DFT results

According to r²SCAN, SnGa2Ir in Cmcm, no. 63 has a calculated band gap with SOC of 0.00 eV.
According to r²SCAN+rVV10, GaAg2SbSe4 in I-4, no. 82 has a formation energy of -0.25 eV per atom.
At the r²SCAN level, Sn4PdIr2 in R-3m, no. 166 shows an ε2^inter(3 eV) of 15 and an ε2^inter(5 eV) of 8.8.
At the HSE06 level, C4H7N3O2S in P2/c, no. 13 shows a calculated direct band gap of 4.19 eV and a calculated band gap with SOC of 4.19 eV.
At the r²SCAN level, Al2RuSc in P21/m, no. 11 shows a shortest Ru–Al distance of 2.53 Å and a shortest Sc–Ru distance of 2.65 Å.
At the r²SCAN+rVV10 level, Cs2HBr in R3m, no. 160 shows a hole effective mass in the ab plane of 16 m_0 and a hole effective mass along c of 20 m_0.
According to r²SCAN+rVV10, Fr2SnCl4 in I4/mmm has a mean Fr Bader volume of 44.8 Å3, a mean Sn Bader volume of 20.7 Å3 and a mean Cl Bader volume of 35.4 Å3.
According to HSE06, cesium lithium chromate in P21/c, no. 14 has a calculated direct band gap of 4.54 eV and a calculated band gap with SOC of 4.51 eV.
According to r²SCAN+rVV10, Nd4Bi3 in I-43d has an occupation n_5d per Nd atom of 2.2, a neodymium 5d band centre (filled states only, Fermi level at zero) of -2.09 eV, an occupation n_6s per Bi atom of 1.6, a bismuth 6s band centre (filled states only, Fermi level at zero) of -11.14 eV, an occupation n_6p per Bi atom of 3.7 and a bismuth 6p band centre (filled states only, Fermi level at zero) of -2.70 eV.
According to r²SCAN, CuMg2Sc3 in P4/mmm, no. 123 has an ε2^inter(3 eV) of 7.3 and an ε2^inter(5 eV) of 8.2.
According to r²SCAN, La2Ni2GeAs in P-6m2 has a shear modulus μ of 39.4 GPa, a Young's modulus E of 104 GPa, a Poisson's ratio (μ) of 0.32, a calculated density of 7.18 g/cm³, a bulk modulus B of 97.1 GPa and a universal anisotropy factor AU of 0.15.
According to r²SCAN+rVV10, Nb2PtTe6 in C2/m has a real part of the relative permittivity at 633 nm of 11 and an Im(ε) at 633 nm of 12.
According to r²SCAN, YNi4As2 in P42/mnm has a mean Y Bader volume of 14.0 Å3, a mean Ni Bader volume of 12.0 Å3 and a mean As Bader volume of 17.6 Å3.
According to r²SCAN, AlMnLa2S6 in P21/c, no. 14 has a shortest Al–S distance of 2.32 Å, a shortest Mn–S distance of 2.36 Å and a shortest La–S distance of 2.90 Å.
According to r²SCAN+rVV10, GaAuTe3 in P-1, no. 2 has an atomic volume of 30.0 Å³/atom.
At the r²SCAN level, PdSiSb in P21/c, no. 14 shows an electric field gradient (EFG) Vzz at antimony nuclei of 9.69 ×10²¹ V/m², a (Vxx − Vyy)/Vzz at the Sb site of 0.53, a Sb quadrupolar coupling constant CQ (absolute value) of 127 MHz and a highest Sb NQR frequency of 36.4 MHz.
According to r²SCAN+rVV10, InZnCsAs2 in C2/m, no. 12 has an effective mass of holes in the b direction of 0.22 m_0, a hole effective mass at 2° from the a axis of 2.6 m_0 and a hole effective mass at 2° from the normal to the ab plane of 8.5 m_0.
Experiment gives Cr2Ca3Si3O12 (Ia-3d) a C11 of 304 GPa (uvarovite, garnet, single crystal, 298 K), a C12 of 91 GPa (uvarovite, garnet, single crystal, 298 K) and a C44 of 84 GPa (uvarovite, garnet, single crystal, 298 K). At the r²SCAN+U level, uvarovite (Cr2Ca3Si3O12) shows an elastic stiffness constant C11 of 310 GPa, an elastic stiffness constant C12 of 86.6 GPa and an elastic stiffness constant C44 of 86.0 GPa.
At the r²SCAN level, Co2LaCa in Amm2, no. 38 shows an elastic stiffness constant C11 of 80.7 GPa, an elastic stiffness constant C12 of 27.0 GPa, an elastic stiffness constant C13 of 23.4 GPa, an elastic stiffness constant C22 of 76.5 GPa, an elastic stiffness constant C23 of 30.8 GPa and an elastic stiffness constant C33 of 39.6 GPa.
At the r²SCAN+rVV10 level, InSiTe3 in P-31m, no. 162 shows a pressure coefficient of the band gap dE_g/dP of -106 meV/GPa, a calculated band gap volume deformation potential of 2.44 eV, a calculated hydrostatic deformation potential of the lowest direct gap (dE/d ln V) of 0.49 eV and a bulk modulus B of 23.1 GPa.
According to r²SCAN, Zr5C4O in Immm, no. 71 has a mean Zr Bader volume of 11.7 Å3, a mean C Bader volume of 14.6 Å3 and a mean O Bader volume of 12.3 Å3.
According to r²SCAN, Pd2SrAs2 in P4/nmm, no. 129 has a ħω_p (intraband, unscreened) of 4.07 eV, a lowest unscreened intraband plasma energy over electric-field directions of 2.29 eV, a lowest plasmon excitation energy of 14.64 eV, a −Re(ε)/Im(ε) at a wavelength of 633 nm of 0.85, an αs (opaque sample) of 39 % and a T_lum (film thickness 10 nm) of 52 %.
According to r²SCAN, Fe22TiB6 in Fm-3m, no. 225 has an average net Bader charge per Ti atom of 1.35 e, an average net Bader charge per Fe atom of 0.20 e and an average net Bader charge per B atom of -0.94 e.
According to r²SCAN, TlCdZrMg in Pmmm, no. 47 has an intraband plasma frequency of 4.13 eV, a root-mean-square Fermi velocity of 6.07 ×10⁵ m/s, an interconnect figure of merit ρλ of 19.1 ×10⁻¹⁶ Ω m², a minimum plasma frequency of 4.09 eV, a highest plasma frequency ωp in any direction of 4.16 eV and an electrical resistivity times electron mean free path (ρ·λ) for transport along the best axis of 17.8 ×10⁻¹⁶ Ω m².
At the r²SCAN level, Pd4BiSe in Imma shows an intraband plasma frequency of 3.63 eV, a root-mean-square Fermi velocity of 4.86 ×10⁵ m/s, an interconnect figure of merit ρλ of 19.3 ×10⁻¹⁶ Ω m², a minimum plasma frequency of 2.91 eV, a highest plasma frequency ωp in any direction of 4.08 eV and an electrical resistivity times electron mean free path (ρ·λ) for transport along the best axis of 16.1 ×10⁻¹⁶ Ω m².
According to r²SCAN, MgIrGe in Pnma has a ħω_p (intraband, unscreened) of 4.22 eV, a lowest unscreened intraband plasma energy over electric-field directions of 3.24 eV, a lowest plasmon excitation energy of 19.44 eV, an αs (opaque sample) of 50 %, a T_lum (film thickness 10 nm) of 29 % and a hyperbolic spectral bandwidth Δ(ħω) of 0.00 eV.
According to r²SCAN+rVV10, ScCeTl2Se4 in P2/m, no. 10 has a magnetic moment per atom of 0.12 μB/atom.
According to r²SCAN, orthorhombic TiNiSi in Pnma has a Ni quadrupolar coupling constant CQ (absolute value) of 6.08 MHz, a highest Ni NQR frequency of 3.17 MHz, an electric field gradient (EFG) Vzz at silicon nuclei of 1.31 ×10²¹ V/m² and a (Vxx − Vyy)/Vzz at the Si site of 0.60.
According to r²SCAN, Al9Mn3Sr in C2/m, no. 12 has a bulk modulus B0 of 78 GPa.
According to r²SCAN, Ir3Nb2Mg2 in R-3m, no. 166 has a bulk modulus B0 of 149 GPa.
According to r²SCAN, ZrThGe2O8 in I-4m2, no. 119 has a hole effective mass in the ab plane of 0.74 m_0 and a hole effective mass along c of 12 m_0.
At the r²SCAN + SOC level, SnZnMgF6 in P312, no. 149 shows a r2SCAN band gap with spin-orbit coupling of 4.02 eV.